## CoAl3 [P63/mmc], +1.5% uniaxial strain along [0001]
MEAM (force field) results
V/N: 14.6 Å³ per atom

## tetragonal LaBiS [P4/nmm]
r2SCAN results
remark: doubtful: it includes the strain energy of another functional's geometry
enthalpy of formation: -1.70 eV atom⁻¹